compound, symmetry, functional, remark, energy of mixing from LaNiRuAl2 and LaNiFeAl2 in the P4/nmm structure [meV/atom]
La4Ni4Fe3RuAl8, "I-42m, No. 121", SevenNet-l3i5 (machine-learned potential), doubtful: the cell and its end members may not have kept one structure, 8.160